First-principles data

Li₃Ge (space group Fm3̄m) / WC / density of states within about 0.2 eV of the Fermi level 0.336 states/eV per atom / mean Fermi velocity 7.512 10⁵ m/s
anatase (TiO₂) / HSE03 (remark: doubtful: it includes the strain energy of another functional's geometry) / energy relative to the Pbcn structure -28.20 meV/atom
PdNbSi (space group Pnma), under biaxial strain of +2% in the (001) plane / HSE06 / volume 15.3 Å³/atom
SnPt₆Ta (space group P4/mmm) / r2SCAN / density of states within about 0.2 eV of the Fermi level 0.471 states/eV per atom / shear modulus (Hill average) 72.83 GPa / Young's modulus (Hill average) 198.2 GPa / elastic constant C11 344.4 GPa / elastic constant C12 191.6 GPa / elastic constant C13 185.2 GPa
KHSe (space group P2₁/m) / PBEsol / mean electron effective mass 0.33 m_e
Y₂SrS₃ (space group P3̄m1), P3̄m1 ordered phase, 17% dissimilar pairs / r2SCAN / density 4.367 g/cm³ / mean distance to the nearest neighbour 2.819 Å / lattice constant a 4.014 Å / lattice constant c 19.70 Å
AlZnLiBa (space group R3m), fixed BaCuZnAl cell / GAM / density of states within about 0.2 eV of the Fermi level 0.572 states/eV per atom / mean Fermi velocity 4.429 10⁵ m/s
Ni₂Pt₂Co₃Ru (space group P4̄m2), pressure: 4 GPa / MACE-MPA-0 (machine-learned potential) / volume 12.5 Å³/atom
RuIrMnTi (space group P4₂/mmc) / PBEsol+SOC / density of states within about 0.2 eV of the Fermi level 0.550 states/eV per atom / largest spin moment on one atom 3.288 μB / largest orbital moment on one atom, in size 0.058 μB
Ta₂VScO₈ (space group P2) / SevenNet-l3i5 (machine-learned potential) (remark: without LO-TO splitting) / highest zone-center phonon frequency 771 cm-1
Pd20AgAu3 (space group I4/mmm), +1.6% uniaxial strain along [110] / HSE06 (remark: doubtful: the differences between the cells may be largely numerical noise or rounding) / density of states within about 0.4 eV of the Fermi level 0.990 states/eV per atom
CsHgTlCl6 (space group P312), +3% uniaxial strain along [11-20] / r2SCAN / volume 35.5 Å³/atom
Ge₂Si₅C (space group P3m1), pressure: 12 GPa / LDA / density of states within about 0.2 eV of the Fermi level 0.132 states/eV per atom
CaCu2O3 (space group Pmmn) / HSE06 / density of states within about 0.4 eV of the Fermi level 0.199 states/eV per atom
SnPb₂S₃ (space group Amm2), under uniaxial strain of -1.5% in the [001] direction, other dimensions fixed / rev-vdW-DF2 / energy relative to the unstrained cell 1.191 meV/atom / uniaxial stress, positive in tension -0.945 GPa
Rh₆Ti₇ (space group R3̄m) / PBEsol / volume 15.0 Å³/atom
CsRbMgPb (space group Ama2) / r2SCAN / calculated smallest direct gap 0.339 eV
GaPd₃Ca₂ (space group R3̄m) / PBEsol (remark: without LO-TO splitting) / highest zone-center phonon frequency 247 cm-1
SmMn2Sn2 (space group I4/mmm) / r2SCAN / volume 24.0 Å³/atom
Pt₂Nb₂Se₅Te₃ (space group P3m1) / HSE06 / density of states within about 0.4 eV of the Fermi level 0.361 states/eV per atom
CdSe (space group Fm-3m), -1.5% uniaxial strain along [001] / AM05 / density of states within about 0.2 eV of the Fermi level 0.299 states/eV per atom / mean Fermi velocity 4.118 10⁵ m/s / energy relative to the unstrained cell 1.625 meV/atom / uniaxial stress, positive in tension -1.517 GPa
Sc2SnO (space group P63/mmc) / PBEsol / density of states within about 0.2 eV of the Fermi level 0.462 states/eV per atom
MgSnZn2O4 (space group Pmm2) / r2SCAN / volume 13.9 Å³/atom
LaSH (space group P6̄m2), pressure: 3 GPa / WC / hole mass (harmonic mean over directions) 0.417 m_e
HgGeS (space group P3m1) / PBEsol (remark: doubtful: it includes the strain energy of another functional's geometry) / formation energy -0.12 eV/atom
ScInGa2Se6 (space group Imm2) / r2SCAN / formation energy -0.85 eV/atom
Al₆Tl₄TiHf (space group I4̄2m) / PET-MAD-S 1.6 (machine-learned potential) / bulk modulus 68 GPa
Rb2IrBr5 (space group P4/mmm) / r2SCAN / formation energy -1.26 eV/atom
PdTe (space group Fm-3m), +1.5% biaxial strain in the (001) plane / optB88-vdW / density of states within about 0.2 eV of the Fermi level 0.676 states/eV per atom / mean Fermi velocity 8.909 10⁵ m/s / energy relative to the unstrained cell 6.377 meV/atom / mean in-plane stress, positive in tension 2.817 GPa
InCoTiHf (space group P4mm), -1% [110] uniaxial strain / PBEsol+DMFT / largest lasting moment of a d shell in the paramagnet 0.471 μB / largest instantaneous moment of a d shell 1.653 μB / mass enhancement of the quasiparticles 1.413
Ag₅HCl₄ (space group I4/mmm) / PBEsol / formation energy -0.25 eV/atom
MoO₃ (space group Cmcm), under biaxial strain of +0.8% in the (100) plane / r²SCAN+rVV10 / lattice constant a 3.745 Å / lattice constant b 14.07 Å / lattice constant c 3.763 Å / density 4.822 g/cm³ / mean distance to the nearest neighbour 1.795 Å / shortest distance from O to its first shell of neighbours 1.669 Å; vs lab value: unstrained MoO3 (molybdite, orthorhombic, Pnma): density = 4.692 g/cm³ (294 K)